Within LAK on r²SCAN geometries, an O atom (bonded to 3 In at 2.09 to 2.14 Å) in a-In-Ga-O (cation ratio In:Ga = 2:1) (quenched structure 7, no defects) (remark: such values missed their lab check; a learned potential made the glass) is found to have a C_Q(¹⁷O) of 3.66 MHz. An O atom (bonded to 1 In and 2 Ga at 1.89 to 2.06 Å) in a-In-Ga-O (cation ratio In:Ga = 1:2) (quenched structure 3, no defects) was studied in r²SCAN with semicore states (remark: such values missed their lab check; a learned potential made the glass), where its C_Q(¹⁷O) equals 4.59 MHz.